First-principles data

r2SCAN gives Zn-site Sn with added H close to the a-Al2O3/a-InGaZn4O7 interface (z = 0.3 Å into amorphous InGaZn4O7, with z = 0 at interface 1) (remark: one site in one model; its depth differs with its charge; not checked against measurements) an E_bind of H (isolated-atom reference, positive = stable against loss of the atom), EF at the amorphous InGaZn4O7 VBM of 3.98 eV and an Eb(H) at EF = midgap of a-InGaZn4O7 (vs. free H atom, Eb > 0 means bound) of 3.32 eV. r2SCAN gives a regular Si-Si bond with added H near the SiO2/Si(001) interface (model 2) (at a depth of 1.9 Å in the Si from interface 1) (remark: one site in one model; the passivant doesn't stay bonded at the defect; the defect moves or rebonds away from this site; includes a wider rearrangement of the stack; not checked against measurements) a binding energy Eb referenced to an isolated H atom, positive for a bound state, with the defect charge unchanged at 0 of 1.59 eV. r2SCAN gives an N dangling bond (backed by two Si) with added H near the interface of SiO2 on Si3N4 (model 2) (0.9 Å into the amorphous Si3N4 from interface 2) (remark: one site in one model; a lower structure may be missing; not checked against measurements) a binding energy Eb referenced to an isolated H atom, positive for a bound state, with the defect charge unchanged at 0 of 4.80 eV, an E_bind of H (isolated-atom reference, positive = stable against loss of the atom), EF at the amorphous Si3N4 VBM of 4.80 eV, an Eb(H) at EF = midgap of a-Si3N4 (vs. free H atom, Eb > 0 means bound) of 3.51 eV and a detachment energy of hydrogen as a free atom when the Fermi level lies at the conduction band edge of amorphous Si3N4 of 1.73 eV. HSE06 predicts that the hydrogen-decorated oxygen vacancy close to the a-Al2O3/bixbyite-In2O3(001) interface (z = 1.2 Å into amorphous Al2O3, with z = 0 at interface 1) (remark: one site in one model; a lower structure may be missing; the passivant doesn't stay bonded at the defect; includes a wider rearrangement of the stack; its depth differs with its charge; not checked against measurements) has a binding energy EB of H (free-atom reference, εF = E_VBM of cubic bixbyite In2O3, positive for exothermic binding) of 5.76 eV, a H removal energy referenced to the free atom at EF = (Ec + Ev)/2 of bixbyite In2O3 (positive if bound) of 4.46 eV and an energy released on binding a free H atom with the Fermi level at the bottom of the conduction band of bixbyite In2O3 of 3.16 eV. r2SCAN gives a Ge dangling bond (backed by two Si and one Ge) with added H near the interface of SiO2 on relaxed Si0.5Ge0.5(001) (at a depth of 0.5 Å in the Si0.5Ge0.5 from interface 2) (remark: one site in one model; a lower structure may be missing; the same calculation in HSE06 missed its lab check) a binding energy Eb referenced to an isolated H atom, positive for a bound state, with the defect charge unchanged at 0 of 3.32 eV, an energy released on binding a free H atom when EF lies at the top of the Si0.5Ge0.5 valence band of 3.24 eV, an energy released on binding a free H atom with the Fermi level in the middle of the Si0.5Ge0.5 band gap of 2.94 eV and a binding energy with respect to free atomic hydrogen for a Fermi level at the Si0.5Ge0.5 conduction-band edge (positive means favourable) of 2.64 eV. HISS gives an N dangling bond (backed by three Ga) with added H near the interface of SiO2 on the polar faces of Al0.25Ga0.75N (1.1 Å into the Al0.25Ga0.75N from its (000-1) nitrogen-face interface with SiO2 (interface 2)) (remark: one site in one model; a lower structure may be missing; not checked against measurements) a binding energy Eb referenced to an isolated H atom, positive for a bound state, with the defect charge unchanged at 0 of 4.68 eV, an energy released on binding a free H atom with the Fermi level in the middle of the Al0.25Ga0.75N band gap of 4.68 eV and a binding energy with respect to free atomic hydrogen for a Fermi level at the Al0.25Ga0.75N conduction-band edge (positive means favourable) of 2.47 eV. HISS predicts that Ga-site Sn with added H close to the a-SiO2/a-InGaZnO4 interface (z = 6.3 Å into amorphous InGaZnO4, with z = 0 at interface 1) (remark: one site in one model; an unsure charge correction; not checked against measurements) has an E_bind of H (isolated-atom reference, positive = stable against loss of the atom), EF at the amorphous InGaZnO4 VBM of 5.91 eV, an Eb(H) at EF = midgap of a-InGaZnO4 (vs. free H atom, Eb > 0 means bound) of 4.14 eV and a detachment energy of hydrogen as a free atom when the Fermi level lies at the conduction band edge of amorphous InGaZnO4 of 2.36 eV. HISS predicts that N occupying a lattice site of Si with additional H near the interface between a film of Al2O3 and its Si(001) substrate (3.5 Å below the upper Al2O3/Si(001) interface (interface 1), in the Si) (remark: one site in one model; not checked against measurements) has a binding energy Eb referenced to an isolated H atom, positive for a bound state, with the defect charge unchanged at -1 of 2.41 eV. HISS gives an O vacancy with added H near the interface of La-doped HfO2/SiO2 on Si(001) (0.2 Å into the amorphous HfO2 from interface 2, the first interface of SiO2 with HfO2) (remark: one site in one model; includes a wider rearrangement of the stack; not checked against measurements) a binding energy Eb referenced to an isolated H atom, positive for a bound state, with the defect charge unchanged at +1 of 3.45 eV. HISS gives a Ga dangling bond (backed by three As) with added H near the interface of HfO2 on GaAs(110) (0.9 Å from interface 1 into the GaAs, whose upper (110) face abuts HfO2) (remark: one site in one model; a lower structure may be missing; not checked against measurements) a binding energy Eb referenced to an isolated H atom, positive for a bound state, with the defect charge unchanged at 0 of 3.19 eV, an energy released on binding a free H atom when EF lies at the top of the GaAs valence band of 1.97 eV, an energy released on binding a free H atom with the Fermi level in the middle of the GaAs band gap of 2.78 eV and a binding energy with respect to free atomic hydrogen for a Fermi level at the GaAs conduction-band edge (positive means favourable) of 3.04 eV. HISS gives an O vacancy with added H near the interface of SiO2 on the polar faces of 4H-SiC (depth 0.9 Å from interface 1 into amorphous SiO2, 4H-SiC Si face (0001)) (remark: one site in one model; the passivant doesn't stay bonded at the defect; not checked against measurements) a binding energy Eb referenced to an isolated H atom, positive for a bound state, with the defect charge unchanged at +2 of 1.60 eV, a binding energy Eb referenced to an isolated H atom, positive for a bound state, with the defect charge unchanged at 0 of 2.30 eV and a BE w.r.t. free H atom (positive = bound, EF at 4H-SiC CB edge) of 2.90 eV. HSE06 predicts that an O vacancy with added H near the interface of SiO2 on the polar faces of GaN (a-SiO2/GaN(0001) Ga-face, interface 1, 0.7 Å into the a-SiO2) (remark: one site in one model; not checked against measurements) has a binding energy Eb referenced to an isolated H atom, positive for a bound state, with the defect charge unchanged at +1 of 3.71 eV, a binding energy Eb referenced to an isolated H atom, positive for a bound state, with the defect charge unchanged at 0 of 2.39 eV and an energy released on binding a free H atom with the Fermi level in the middle of the GaN band gap of 3.29 eV.